DFT results

CH3C(CH3)O(ads) → CH3C(CH2)O(ads) + H(ads) on the Cu(111) surface was studied in r²SCAN+rVV10//rev-vdW-DF2 (remark: not checked against measurements), where its reaction energy at infinite separation of the adsorbed species equals -0.04 eV.